{"compound": "O4 Pa1 Y1", "space_group": "I4_1/amd", "system": "(001) biaxial strain, ε = +3%", "method": "r2SCAN+D3(BJ)", "static relative permittivity": 26}
{"compound": "TiSi", "space_group": "Cmmm", "system": "-4.5% biaxial strain in the (001) plane", "method": "DFT-LDA", "density of states within about 0.2 eV of the Fermi energy [states/eV per atom]": 0.481}
{"compound": "Mo3 Ti1", "space_group": "R-3m", "method": "MACE-MPA-0 (machine-learned potential)", "lowest optical phonon frequency at Γ (imaginary shown as negative) [cm⁻¹]": 177.1}
{"compound": "ordered Sn0.25Ge0.75", "space_group": "C2/m", "method": "PET-OMat-S (machine-learned potential)", "average volume per atom [Å^3/atom]": 27}
{"compound": "In2Al2N3Sb", "space_group": "P3m1", "system": "at 2 GPa", "method": "DFT-LDA", "average volume per atom [Å^3/atom]": 16}
{"compound": "ordered In0.5Ga0.5AlO3", "space_group": "R3", "method": "DFT (PBE)", "c13 [GPa]": 100.9, "c33 [GPa]": 316.6, "c44 [GPa]": 75.23, "Voigt-Reuss-Hill Poisson ratio ν_VRH": 0.293, "longitudinal sound speed in the polycrystalline material [km s⁻¹]": 7.565, "isotropic aggregate V_S [km s⁻¹]": 4.096}
{"compound": "Au2 Bi1 Ga1 O4", "space_group": "P-3m1", "method": "DFT (PBEsol)", "average volume per atom [Å^3/atom]": 14}
{"compound": "Cd1 Pb1 Ti2", "space_group": "Pmmm", "method": "r2SCAN+rVV10", "remark": "without LO-TO splitting", "top zone-centre optical mode [cm⁻¹]": 231}
{"compound": "Ca1 Cd1 Ge1", "space_group": "P-62m", "method": "LAK", "calculated energy gap [eV]": 0.0}
{"compound": "Au1 Br1 P1 Sb1", "space_group": "P3m1", "system": "at 0.5 GPa", "method": "PBE+D3(BJ)", "average volume per atom [Å^3/atom]": 25}
{"compound": "Ga1 N2 Y1", "space_group": "P3m1", "system": "cell parameters taken from ScGaN2", "method": "DFT (PBEsol)", "mean nearest-neighbour distance [Å]": 1.943, "⟨d_NN⟩ (Y site, 4-fold coordination) [Å]": 2.110}
{"compound": "rock-salt InSb", "space_group": "Fm-3m", "system": "(001) biaxial strain, ε = +1%", "method": "r2SCAN meta-GGA", "lowest optical phonon frequency at Γ (imaginary shown as negative) [cm⁻¹]": 88.47}